{"formula": "Ni(tmeda)(C2H4)Cl adsorbed on Ni(111)", "case": "tmeda: tetramethylethylenediamine", "xc": "rev-vdW-DF2", "remark": "some starts fell apart, so it may be short-lived", "net Bader charge on the adsorbate [e]": -0.42}
{"formula": "Ta(cyclo[CCHCHCHCH])Cp adsorbed on N-terminated ε-TaN(10-11)", "xc": "rev-vdW-DF2", "remark": "an adsorbate's ring lies on the surface, and has nearly left its metal", "net Bader charge on the adsorbate [e]": -0.50, "work function change on adsorption (one adsorbate per 1.96 nm²) [eV]": -0.44, "highest harmonic wavenumber of the adsorbate [cm-1]": 3154}
{"formula": "Co(iPr-amd)2 adsorbed on Si-terminated CoSi2(111) precovered with 2.0 N(CH3)2 per nm²", "case": "1.49 nm² cell, iPr-amd: N,N'-diisopropylacetamidinate", "xc": "rev-vdW-DF2", "net Bader charge on the adsorbate [e]": 0.11, "work function change on adsorption [eV]": -0.33, "highest harmonic wavenumber of the adsorbate [cm-1]": 3081}
{"formula": "H₂O₂ adsorbed on hydroxylated wurtzite ZnO(0001) with 5.6 bridging OH per nm²", "case": "molecular adsorption, coverage 0.92 nm⁻²", "xc": "r²SCAN+rVV10", "remark": "the slab has an unscreened polarization field; at best metastable, as a reacted form is lower in r2SCAN+rVV10; a bond of the surface opens", "net Bader charge on the adsorbate [e]": -0.08, "vacuum level shift on adsorption [eV]": 0.92}
{"formula": "CHCCCHCHO adsorbed on Rh(100)", "xc": "rev-vdW-DF2", "net Bader charge on the adsorbate [e]": -0.78, "work function change on adsorption (one adsorbate per 1.16 nm²) [eV]": -0.48, "highest harmonic wavenumber of the adsorbate [cm-1]": 3046}
{"formula": "CoCl adsorbed on Co/Si-terminated CoSi(100) precovered with 13.7 Si per nm²", "case": "1.17 nm² cell", "xc": "rev-vdW-DF2", "remark": "the surface itself rearranges; the layer rearranges into a higher form than its reference, and a lower one may exist", "net Bader charge on the adsorbate [e]": -1.23, "work function change on adsorption [eV]": 0.13, "highest harmonic wavenumber of the adsorbate [cm-1]": 272}
{"formula": "AlH₃F on the mixed aluminum/ruthenium-terminated RuAl (110) surface", "xc": "rev-vdW-DF2", "net Bader charge on the adsorbate [e]": -0.21, "work function change on adsorption (one adsorbate per 1.01 nm²) [eV]": 0.34, "highest harmonic wavenumber of the adsorbate [cm-1]": 1901}
{"formula": "Si(OEt)4 adsorbed on a free monolayer of WSe2", "case": "molecular adsorption, coverage 0.66 nm⁻²", "xc": "r²SCAN+rVV10", "net Bader charge on the adsorbate [e]": -0.04, "vacuum level shift on adsorption [eV]": -0.49}
{"formula": "AlH(CH3) adsorbed on Al/Sc-terminated Al3Sc(111) precovered with 2.5 acac per nm²", "case": "2.03 nm² cell, acac: acetylacetonate", "xc": "rev-vdW-DF2", "net Bader charge on the adsorbate [e]": 0.45, "work function change on adsorption [eV]": 0.06, "highest harmonic wavenumber of the adsorbate [cm-1]": 3010}
{"formula": "CO adsorbed on Si-terminated PtSi(011) (axes b < a < c) precovered with 15.8 Si per nm²", "case": "1.58 nm² surface supercell", "xc": "rev-vdW-DF2", "remark": "the surface itself rearranges; the search may have missed a lower arrangement of the layer", "net Bader charge on the adsorbate [e]": -2.67, "work function change on adsorption [eV]": 0.13, "highest harmonic wavenumber of the adsorbate [cm-1]": 865}
{"formula": "Al(CH₃)F adsorbed on the mixed aluminum/rhodium-terminated (110) face of RhAl already covered with 6.9 Al(CH₃) species per square nanometer", "case": "1.01 nm² surface supercell", "xc": "rev-vdW-DF2", "remark": "the layer rearranges into a higher form than its reference, and a lower one may exist; an adsorbed state may be short-lived", "net Bader charge on the adsorbate [e]": 0.39, "work function change on adsorption [eV]": 0.27, "highest harmonic wavenumber of the adsorbate [cm-1]": 3051}
{"formula": "cyclo[CCCH₂CH₂CCHCH₂CH]* on Ir(100)", "xc": "rev-vdW-DF2", "net Bader charge on the adsorbate [e]": -0.54, "work function change on adsorption (one adsorbate per 1.19 nm²) [eV]": -0.97, "highest harmonic wavenumber of the adsorbate [cm-1]": 3021}
{"formula": "CH3CH(CH3)OH adsorbed on Ru(0001) precovered with 0.6 cymene per nm²", "case": "1.59 nm² cell, cymene: p-cymene", "xc": "rev-vdW-DF2", "net Bader charge on the adsorbate [e]": -0.01, "work function change on adsorption [eV]": -0.37, "highest harmonic wavenumber of the adsorbate [cm-1]": 3417}
{"formula": "Si₃H₈ on iPr-amd-precovered Ni/Si-terminated NiSi(111) (1.3 iPr-amd/nm²)", "case": "1.54 nm² cell, iPr-amd: N,N'-diisopropylacetamidinate", "xc": "rev-vdW-DF2", "remark": "an adsorbed state may be short-lived; only a state on top of the layer, and a chemisorbed one may have been missed; it may split as it lands", "net Bader charge on the adsorbate [e]": -0.03, "work function change on adsorption [eV]": 0.19, "highest harmonic wavenumber of the adsorbate [cm-1]": 2159}
{"formula": "Cu(P(CH3)3)Cp adsorbed on Al-terminated θ-CuAl2(001) precovered with 6.6 CH3 per nm²", "case": "1.83 nm² surface supercell", "xc": "rev-vdW-DF2", "net Bader charge on the adsorbate [e]": 0.03, "work function change on adsorption [eV]": -0.21, "highest harmonic wavenumber of the adsorbate [cm-1]": 3152}
{"formula": "SiH₂CH₃ adsorbed on Si-terminated Mo₃Si(110) precovered with 7.4 Br per nm²", "case": "1.35 nm² surface supercell", "xc": "rev-vdW-DF2", "net Bader charge on the adsorbate [e]": -0.06, "work function change on adsorption [eV]": -0.26, "highest harmonic wavenumber of the adsorbate [cm-1]": 3053}
{"formula": "Al(CH₃CH(CH₂)CH₃)F on the Al-terminated Ni₂Al₃(10-11) surface", "xc": "rev-vdW-DF2", "net Bader charge on the adsorbate [e]": -0.52, "work function change on adsorption (one adsorbate per 1.21 nm²) [eV]": 0.02, "highest harmonic wavenumber of the adsorbate [cm-1]": 3000}
{"formula": "Hf(HCl)(NH2)Cp2Cl adsorbed on Hf/N-terminated HfN(100)", "xc": "rev-vdW-DF2", "remark": "an adsorbate's ring lies on the surface, and has nearly left its metal; some starts fell apart, so it may be short-lived", "net Bader charge on the adsorbate [e]": -1.84, "work function change on adsorption (one adsorbate per 1.54 nm²) [eV]": 0.02, "highest harmonic wavenumber of the adsorbate [cm-1]": 3400}
{"formula": "Al(CH₃)₂Cl on γ-TiAl(110), Al-terminated, precovered with Br (7.3 nm⁻²)", "case": "1.37 nm² surface supercell", "xc": "rev-vdW-DF2", "remark": "the surface itself rearranges; the layer has a lower arrangement that the search missed; may include a further rebuilding of the surface", "net Bader charge on the adsorbate [e]": -0.03, "work function change on adsorption [eV]": -0.37, "highest harmonic wavenumber of the adsorbate [cm-1]": 3020}
{"formula": "SiMe3(NMe2) adsorbed on α-cristobalite SiO2(101) with 4.9 OCH3 per nm²", "case": "coverage 0.61 per nm², intact", "xc": "r²SCAN+rVV10", "remark": "at best metastable, as a reacted form is lower in r2SCAN+rVV10", "net Bader charge on the adsorbate [e]": 0.02, "vacuum level shift on adsorption [eV]": 0.21}
{"formula": "SiH3SiH2SiH2 adsorbed on Si-terminated tetragonal WSi2(112) precovered with 8.0 Cl per nm²", "case": "1.24 nm² cell", "xc": "rev-vdW-DF2", "remark": "the surface itself rearranges; the layer rearranges into a lower form than its reference; the layer has a lower arrangement that the search missed; may include a further rebuilding of the surface", "net Bader charge on the adsorbate [e]": 0.26, "work function change on adsorption [eV]": -0.08, "highest harmonic wavenumber of the adsorbate [cm-1]": 2177}
{"formula": "InMe3 adsorbed on AlN(10-10), with one OH on each top Al and one H on each top N", "case": "coverage 1.08 per nm², intact", "xc": "r²SCAN+rVV10", "remark": "the surface is metastable, as it has a lower form", "net Bader charge on the adsorbate [e]": -0.03, "vacuum level shift on adsorption [eV]": 0.44}
{"formula": "InMe3 adsorbed on β-Si3N4(10-10) with 4.5 NH2 and 4.5 NH per nm²", "case": "coverage 0.76 per nm², intact", "xc": "r²SCAN+rVV10", "net Bader charge on the adsorbate [e]": -0.12, "vacuum level shift on adsorption [eV]": 0.50}
{"formula": "Ta(NtBu)(NEt2)3 adsorbed on bare Ti(0001)", "case": "molecular adsorption, coverage 0.64 nm⁻²", "xc": "r²SCAN+rVV10", "remark": "the slab's magnetism is unchecked; the slab's magnetism is probably much exaggerated; at best metastable, as a reacted form is lower in r2SCAN+rVV10; some Bader basins are ill defined", "net Bader charge on the adsorbate [e]": -2.17}
{"formula": "aniline adsorbed on 4H-SiC(000-1), with one H on each top C atom", "case": "coverage 1.02 per nm², intact", "xc": "r²SCAN+rVV10", "net Bader charge on the adsorbate [e]": 0.01, "vacuum level shift on adsorption [eV]": 0.27}
{"formula": "SiF₄ on bare La₂O₃(0001) in its hexagonal polymorph", "case": "molecular adsorption, coverage 0.83 nm⁻²", "xc": "r²SCAN+rVV10", "net Bader charge on the adsorbate [e]": -0.08, "vacuum level shift on adsorption [eV]": 0.98}
{"formula": "SiClCH₃(ads) on the mixed Si–Ti termination of C54-TiSi₂(131) (unit cell edges a < b < c)", "xc": "rev-vdW-DF2", "net Bader charge on the adsorbate [e]": -0.45, "work function change on adsorption (one adsorbate per 1.11 nm²) [eV]": -0.17, "highest harmonic wavenumber of the adsorbate [cm-1]": 3034}
{"formula": "SiI₂N(CH₃)₂ on the Si-terminated ZrSi₂(021) surface (axes c < a < b)", "xc": "rev-vdW-DF2", "remark": "some starts fell apart, so it may be short-lived", "net Bader charge on the adsorbate [e]": -0.71, "work function change on adsorption (one adsorbate per 0.92 nm²) [eV]": -0.82, "highest harmonic wavenumber of the adsorbate [cm-1]": 3018}
{"formula": "SiMe4 adsorbed on GaN(0001), with OH on three in four of the top Ga atoms and H2O on the rest", "case": "molecular adsorption, coverage 0.95 nm⁻²", "xc": "r²SCAN+rVV10", "remark": "the slab has an unscreened polarization field; the surface is metastable, as it has a lower form", "net Bader charge on the adsorbate [e]": 0.01, "vacuum level shift on adsorption [eV]": -0.03}
{"formula": "NiCp(NO) adsorbed on Si-terminated NiSi2(111) precovered with 7.8 H per nm²", "case": "1.15 nm² cell", "xc": "rev-vdW-DF2", "remark": "the layer rearranges into a higher form than its reference, and a lower one may exist", "net Bader charge on the adsorbate [e]": -1.76, "work function change on adsorption [eV]": -0.40, "highest harmonic wavenumber of the adsorbate [cm-1]": 3157}
{"formula": "CO-precovered Mo(321) (7.2 CO per nm²) with adsorbed MoOCl₄", "case": "1.11 nm² surface supercell", "xc": "rev-vdW-DF2", "remark": "the layer rearranges into a higher form than its reference, and a lower one may exist; it may split as it lands", "net Bader charge on the adsorbate [e]": -1.80, "work function change on adsorption [eV]": 0.45, "highest harmonic wavenumber of the adsorbate [cm-1]": 570}
{"formula": "O2 adsorbed on hydroxylated α-Al2O3(0001), with 5.1 terminal OH and 5.1 bridging OH per nm²", "case": "coverage 0.73 per nm², intact", "xc": "r²SCAN+rVV10", "net Bader charge on the adsorbate [e]": -0.01, "vacuum level shift on adsorption [eV]": -0.03, "magnitude of the adsorbate's Hirshfeld spin moment [μB]": 1.97}